First-principles data

amorphous Al2O3 at zero adsorbate coverage, ligand transfer O* + SF4 → O-SF3* + F*, which hands F to a top Al atom (originally bonded to 3 O), 1.11 nm² cell; RPBE//r²SCAN+rVV10 (remark: not checked against measurements; one patch of a glass that a learned potential made); ΔE from the separated reactants to the product: -1.50 eV
Ta at the Σ11 (332)[1-10] symmetric tilt grain boundary in fcc Cu, one solute atom per 1.20 nm²; GGA-PBEsol (remark: only its sign in r2SCAN was checked against measurements); Rice-Wang strengthening energy per solute atom (positive = strengthening, negative = embrittling), solute in its most stable site on either fracture surface: 0.25 eV
diamond cubic silicon (space group Fd-3m, #227), substitutional tellurium dopant next to a substitutional gold dopant (TeSi–AuSi), charge +1, spin 1, about C3v symmetry, nucleus: Te with 3 Si at 2.57 Å and 1 Au at 2.74 Å, part of the defect, 2.74 Å from the atom with the most spin; HSE (remark: the ground state is unsure; the isotropic part lacks core polarization; in a test radical the isotropic part was over 25% off the all-electron value); A_iso(¹²⁵Te): 74.0 MHz; anisotropic ¹²⁵Te hyperfine constant b (A∥ = a + 2b): 4.26 MHz
one Sc atom on a free-standing 1H-WS2 sheet missing one complete WS_6 trigonal prism; RPBE on r²SCAN+rVV10 geometries (remark: the same calculation in r2SCAN+rVV10 missed its lab check; the empty opening is metastable); E_ads at the most favorable site, referenced to the isolated atom, positive for binding: 6.97 eV; energy at the penetration transition state, referenced to the free atom: -6.65 eV; energy of the lowest-energy site referenced to the adatom on the pristine sheet: -5.79 eV; energy difference between the penetration transition state and an adatom on the pristine sheet, positive if the transition state is higher: -5.47 eV
monoclinic zirconia, interstitial tungsten (W_i); r²SCAN with HSE06 band edges (remark: a lower state may be missing; spin-orbit coupling matters here, and is left out; less sure for a partly filled d or f shell; a charge may not be stable; the host's gap may be too narrow); (0/-1) acceptor level above the valence band: 4.68 eV; (0/-1) acceptor level below the conduction band: 0.53 eV; (-1/-2) double acceptor level above the valence band: 4.76 eV; (-1/-2) double acceptor level below the conduction band: 0.45 eV
amorphous 1:1:4 indium-gallium-zinc oxide, Zn atom (bonded to 4 O; 3.38 Å from the defect) at an O vacancy with one H 2.1 Å away (charge -1; as H on metal; the missing O was bonded to 1 Ga and 2 Zn; the metals nearest to the vacant site are Ga at 1.5 Å, Zn at 1.6 Å, Zn at 1.9 Å, Ga at 3.3 Å and Zn at 3.4 Å); r²SCAN (remark: such values missed their lab check; a learned potential made the glass; it may ionize in a larger cell; metals trap two of the electrons, and in HSE06 such forms are almost never as stable as charge +1); C_Q (e²qQ/h) of ⁶⁷Zn: -19.6 MHz; EFG asymmetry parameter η: 0.35
α-quartz silica, interstitial potassium next to a substitutional carbon impurity at the oxygen site (K_i–C_O), charge 0, spin 1/2, about C1 symmetry, nucleus: K with 8 O at 2.48 to 3.01 Å, part of the defect, 4.96 Å from the atom with the most spin; PBEsol on HSE06 geometries (remark: the isotropic part lacks core polarization); ³⁹K isotropic hyperfine parameter a: -0.04 MHz; anisotropic ³⁹K hyperfine constant b (A∥ = a + 2b): 0.03 MHz
A-type lanthanum oxide, substitutional beryllium impurity at the lanthanum site (BeLa); r²SCAN with HSE06 band edges (remark: r2SCAN misplaces the host's 4f levels; the host's gap may be too narrow; the carriers probably lie mostly on the host's atoms; this method missed its lab check); (+2/+1) double donor level above the valence band: 0.86 eV; (+2/+1) double donor level below the conduction band: 4.43 eV; (+1/-1) transition level above the valence band: 1.30 eV; (+1/-1) transition level below the conduction band: 3.98 eV
AlCu3 (space group Pmmn, #59), missing copper atom next to interstitial carbon (V_Cu–C_i), vacancy on the 2b Cu site, with the a axis shorter than b; PBEsol + defect scattering theory (remark: not checked against measurements); direction-averaged residual resistivity per atomic percent in the dilute limit: 12.2 μΩ cm per at.%
SiH2(NHtBu)2 adsorbed on 4H-SiC(0001), with one H on each top Si atom, coverage 0.64 per nm², intact; ωB97M-V//r²SCAN+rVV10 (remark: not checked against measurements); adsorption energy, defined as E(adsorbate/surface) − E(surface) − E(free adsorbate): -0.64 eV
cubic gallium antimonide, substitutional sulfur impurity at the antimony site (SSb), charge +1, no free-carrier scattering, 1e20 defects/cm³; PBEsol (partly with r²SCAN force constants) + T-matrix and Boltzmann transport (remark: the same calculation in r2SCAN missed its lab check on dopants that give free carriers; the host's gap nearly or wholly closes in this functional); mean rate of pure mass-difference scattering of phonons by defects at 0.5 THz: 0.035 ns⁻¹; mean rate of pure mass-difference scattering of phonons by defects at 1 THz: 0.68 ns⁻¹; mean rate of pure mass-difference scattering of phonons by defects at 1.5 THz: 7.2 ns⁻¹; mean rate of pure mass-difference scattering of phonons by defects at 2 THz: 25 ns⁻¹; mean rate of pure mass-difference scattering of phonons by defects at 3 THz: 11 ns⁻¹
amorphous In-Ga oxide (In:Ga = 3:1), metal with a share of the trapped electrons at an O vacancy (charge 0); HSE06 on r²SCAN geometries (remark: such values missed their lab check, which had only other elements; a learned potential made the glass; most sites may ionize in a larger cell; some sites aren't minima in HSE06; some sites include a lasting rearrangement of the glass); mean magnitude of the ¹¹⁵In quadrupolar coupling constant C_Q over 36 sites where that atom is In: 227 MHz; minimum magnitude of the ¹¹⁵In quadrupolar coupling constant C_Q over 36 In sites: 99 MHz; highest absolute value of C_Q(¹¹⁵In) across 36 sites occupied by indium: 421 MHz; ¹¹⁵In C_Q magnitude std. dev. (1σ, 36 In sites): 73 MHz; mean abs(C_Q) of ¹¹⁵In bonded to 3 O (5 sites): 319 MHz; mean abs(C_Q) of ¹¹⁵In bonded to 4 O (17 sites): 215 MHz
the gas-phase dissociation Ni(vtms)(CO)3 → Ni(vtms)(CO)2 + CO, vtms: vinyltrimethylsilane; B2GP-PLYP-D3(BJ)//ωB97X-D3(BJ) (remark: not checked against measurements); bond dissociation energy at 0 K: 1.26 eV
AlN(10-10) surface with one terminal Al-F bond per top-layer Al and one terminal N-H bond per top-layer N, etch step *Al + *NH2 + HF(g) → *Al-F + NH3(g) (HF turning NH2 into NH3; once the site has reacted with 1 HF), 0.93 nm² cell; r²SCAN+rVV10 (remark: the saddle covers only a later part of the step); change in surface-normal dipole per cell at the TS vs. the pre-reaction surface (outward positive): -0.29 e Å
RuH2(PF3)4(ads) → RuH(PF3)4(ads) + H(ads) on RuAl(100) (Al termination, Al precoverage 14.9 nm⁻²), 1.61 nm² cell; harmonic transition-state theory on rev-vdW-DF2 (remark: this method missed its lab check on clean surfaces' barriers; the layer is metastable; may be too fast, as any rise to the separated fragments isn't counted); log10 k_fwd (s⁻¹) at 200 °C: 11.5; log10 k_fwd (s⁻¹) at 300 °C: 11.8; log10 k_fwd (s⁻¹) at 400 °C: 12.0; log10 γ at 300 °C, γ = reaction probability per gas-surface collision: -1.0
six-coordinate site of α-AlF3(01-12), reaction Al* + 3 F* + 3 Hhfac(g) → Al vacancy + Al(hfac)3(g) + 3 HF(g) at a top Al atom (originally bonded to 6 F), 1.92 nm² cell; rev-vdW-DF2//r²SCAN+rVV10 (remark: r2SCAN+rVV10 missed its lab check on which materials etch); overall reaction energy, normalized per atom removed: 3.59 eV
amorphous In-Ga-Zn oxide (In:Ga:Zn = 1:3:2), O atom (of those within 4 Å) whose 1s level changes most at an O vacancy (charge 0); LAK with a full core hole on r²SCAN geometries (remark: such values missed their lab check; a learned potential made the glass; some sites include a lasting rearrangement of the glass); O K-edge XAS onset energy averaged over the 4 sites coordinated by 1 In, 2 Ga and 1 Zn (at a cross section of 0.25 Mb, broadened by 1 eV, aligned to the experimental ZnO peak): 532.17 eV; O K-edge XAS onset energy averaged over the 3 sites coordinated by 1 In, 1 Ga and 1 Zn (at a cross section of 0.25 Mb, broadened by 1 eV, aligned to the experimental ZnO peak): 531.92 eV; centre of gravity of the oxygen K-edge absorption spectrum over 528–548 eV, with 1 eV broadening and calibration to the measured peak of ZnO, averaged across 32 sites: 538.64 eV; lowest O K-edge XAS centroid among 32 sites (528–548 eV window, 1 eV broadening, aligned to the experimental peak of ZnO): 538.25 eV; center of gravity of the O K-edge absorption spectrum between 528 and 548 eV (broadened by 1 eV, calibrated against the measured peak of ZnO, highest of 32 sites): 539.14 eV
the gas-phase abstraction Ru(chd)(CO)3 + Br → Ru(cyclo[CH2CHCHCHCHCH])(CO)3 + HBr, chd: 1,3-cyclohexadiene; ωB97X-D3(BJ); activation entropy at 298 K and 1 bar relative to the separated reactants on the doublet surface: -113.0 J/(mol K); ZPVE term in the enthalpy barrier for the doublet channel with respect to infinitely separated reactants: -19.1 kJ/mol
In-Ga-O in the amorphous phase (In:Ga at. ratio 1:5), O atom (bonded to 1 In and 2 Ga; 3.84 Å from the defect) at interstitial H (charge -1; as H on metal; nearest metals Ga at 1.6 Å, Ga at 2.9 Å, In at 3.4 Å, In at 3.4 Å and Ga at 3.5 Å); r²SCAN (remark: not checked against measurements; a learned potential made the glass; usually not the lowest form at this charge; without the cell's charged background, about 0.2 eV higher per unit of positive charge; with the core hole its sign may differ); O 1s binding energy shift in the initial-state approximation, relative to the O mean in the pristine film: 0.38 eV; initial-state contribution to the O 1s binding energy shift, referenced to the same atom with no defect present: 0.02 eV
C_O-H complex near the a-SiO2/a-InGaZnO4 interface, 6.4 Å into the amorphous InGaZnO4 from interface 2; HSE (remark: one site in one model; includes a wider rearrangement of the stack; an unsure charge correction; its depth differs with its charge; not checked against measurements); hydrogen binding energy (positive when bound, relative to the free atom) for a charge-conserving reaction at q = +6: 0.42 eV; hydrogen binding energy (positive when bound, relative to the free atom) for a charge-conserving reaction at q = +4: 1.18 eV; hydrogen binding energy (positive when bound, relative to the free atom) for a charge-conserving reaction at q = +3: 3.74 eV; Eb(H) at EF = EV of a-InGaZnO4 (vs. free H atom, Eb > 0 means bound): 5.46 eV; binding energy of H relative to a free H atom (positive if bound), Fermi level at midgap of amorphous InGaZnO4: 4.15 eV
β-gallium oxide (space group C2/m, #12), substitutional carbon impurity at the oxygen site next to a substitutional beryllium impurity at the gallium site (CO–BeGa), in its lowest form at each charge; r²SCAN (remark: not checked against measurements); relaxation volume of the defect with charge +1, electron chemical potential at the VBM: 3.6 Å3; relaxation volume in charge state +1 with the Fermi level at the conduction band minimum: 10.8 Å3; strain derivative of the defect formation energy, dE_f/dε, for biaxial tension in the (001) plane, q = +1, EF at the VBM: -23 meV/%; ∂E_form/∂ε for [100] uniaxial loading with free lateral relaxation, tensile strain positive, charge +1, Fermi energy at the VBM: 0 meV/%
amorphous 3:1:1 indium-gallium-zinc oxide, O atom (bonded to 3 In and 1 Zn; to 3 In without the defect; 3.66 Å from the defect) at interstitial H (charge -1; as H on metal; nearest metals In at 1.9 Å, In at 2.0 Å, Zn at 2.7 Å, Ga at 2.9 Å and In at 3.4 Å); HSE06 on r²SCAN geometries (remark: such values missed their lab check; a learned potential made the glass; usually not the lowest form at this charge; the sign means little, as η is near 1); C_Q (e²qQ/h) of ¹⁷O: -4.31 MHz
aqueous H2O2 oxidation, with NH3 participating, of the Si–Ge bond in a cluster mimicking SiGe (Si(GeH3)2(OH)-GeH3), 3 further explicit waters, etchant at 1 mol/L, its parts already together, multistep oxidation; PBE0-D3(BJ)/SMD//B3LYP-D4 (remark: this method missed its lab check; ωB97M-V's barriers for Ge and SiGe are far above those from measured etch rates); Gibbs free energy of activation ΔG‡ at 25 °C for the greatest climb from the reactants or any previously reached minimum: 71.7 kJ/mol; log10 of the Eyring rate constant per bond (s⁻¹) at 25 °C and 1 M preassociated etchant: 0.2
a free-standing (001) film of 6 cation layers cut from antipolar orthorhombic (Pbca) Hf0.5Zr0.5O2, indexed on a 10.0 × 5.2 × 5.1 Å cell, Hf and Zr in alternate planes, bare, doped with 2 N for O and 1 O vacancy per 53 Å² cell, dopants in the middle layers; PBEsol on r²SCAN+rVV10 geometries (remark: not checked against measurements; the doped film is only metastable; includes a lasting rearrangement of the host; includes a rearrangement of a face); dissolution energy of N from NH3 with formation of H2O: 2.706 eV per N; absolute change in vacuum-level offset upon doping: 0.44 eV